First-principles data

a RbHS(11-20) slab in R3m (10.3 Å slab) was studied in DFT-HSE06, where its calculated smallest direct gap equals 3.916 eV.
Within DFT-PBEsol, a neutral P vacancy (next to 1 Co, 2 Fe and 1 P) in FeCoP4 in P2/m (24-atom cell, from the pure elements) is found to have a formation energy of 3.3 eV.
Zn_Cd^{0} (site 2 of 2) in ZnCdSeTe in I212121 (32-atom supercell, referenced to the pure elements) was studied in optB88-vdW (remark: doubtful: it includes the strain energy of another functional's geometry), where its formation energy equals -0.2 eV.
The (10-11) surface of SrOs2O6 in P-31m (3.4 Å film) was studied in DFT-HSE06 (remark: doubtful: it includes the strain energy of another functional's geometry), where its surface energy equals 0.5 J/m².
Sb substituting for Bi in In3Bi3Se8 in R-3m (1 in 6) was studied in DFT-r2SCAN, where its density of states within about 0.4 eV of the Fermi level equals 0.244 states/eV per atom.
Within DFT-PBEsol, a (001)-cut slab of PdV (ca. 12 Å thick, outermost palladium exchanged for cobalt) is found to have a work function of 4.7 eV.
Within N12, Ga4In3AsSb6 in P1 (remark: doubtful: the k-points may have missed a band edge, or a crossing of bands) is found to have a calculated gap between filled and empty levels of 0.101 eV.
The (010) surface of MgY2HfO6 in P21/c (5.7 Å film) was studied in r2SCAN+D3(BJ), where its electron affinity equals 2.1 eV.
Within DFT-r2SCAN, Al_Rh^{0} in AlRhIrMg in F-43m (32-atom supercell, referenced to the pure elements) (remark: doubtful) is found to have a formation energy of 0.9 eV.
Within DFT-HSE06, a Cd2SSe(100) slab in Pmmn (5.8 Å slab) is found to have a work function of 5.1 eV.
Within SCAN+rVV10, a Mo2Ta6Hf(100) slab in C2/m (9.8 Å slab) (remark: doubtful: it includes the strain energy of another functional's geometry) is found to have a surface energy of 3.4 J/m².
V substituting for W in TaWMoP3 in R3 (1 in 4) was studied in DFT-HSE06, where its density of states within about 0.4 eV of the Fermi level equals 0.391 states/eV per atom.
The (110) surface of HgGeSe in Pmn21 (13.3 Å film) was studied in DFT (LDA) (remark: doubtful: it includes the strain energy of another functional's geometry), where its surface energy equals 0.3 J/m².
TaSn3SSe7 in Pm was studied in r2SCAN+D3(BJ), where its density of states within about 0.4 eV of the Fermi level equals 0.182 states/eV per atom.
Within DFT (LDA), v_S^{0} in V2S in P4/nmm (24-atom simulation cell) is found to have a density of states within about 0.4 eV of the Fermi level of 0.777 states/eV per atom.
an Al2PSb(11-20) slab in R3m (8.2 Å slab) was studied in DFT-r2SCAN, where its ionization potential equals 5.3 eV.
Within SevenNet-0 (machine-learned potential), IrNi2V3 in C2/m is found to have a volume of 13 Å³ per atom.
Sr substituting for Ba in BaZnIn4 in P21/m (1 in 4) was studied in DFT-r2SCAN, where its density of states within about 0.4 eV of the Fermi level equals 0.384 states/eV per atom.
Within SevenNet-0 (machine-learned potential), Au2BaSi in I41/amd (remark: without LO-TO splitting) is found to have a highest zone-center phonon frequency of 397 cm⁻¹.
a LiKO(001) slab in Cmce (6.4 Å slab) was studied in HSEsol, where its calculated smallest direct gap equals 3.047 eV.
Within DFT-PBEsol, WZr2Si2 in P4/mbm is found to have a density of states within about 0.4 eV of the Fermi level of 0.377 states/eV per atom.
Within DFT-PBEsol, N_S in Sc2S in P63mc (1 in every 8 substituted) (remark: doubtful: the average over energy may be far from the value at the Fermi level itself, and can even change the other way) is found to have a density of states within about 0.4 eV of the Fermi level of 0.870 states/eV per atom.
Within DFT (LDA), the (110) surface of zircon-type ScAsO4 in I41/amd (7.1 Å film) is found to have a surface energy of 1.1 J/m².
a Ru7Nb6(10-11) slab in R-3m (13.1 Å slab) was studied in DFT-r2SCAN, where its mean distance to the nearest neighbour equals 2.577 Å, its distance between the film's outermost nuclei equals 12.56 Å and its shortest distance between two atoms equals 2.429 Å.